With PBE+D3(BJ), we obtain for W3MoS2Se6 (P3m1, No. 156) (uniaxial [11-20] strain of -2.4%) a calculated E_gap of 0.63 eV.
With GGA-PBEsol, we obtain for YAlAs2 (P4/mmm, No. 123) (in the ScAlAs2 lattice) a calculated E_gap of 0.00 eV.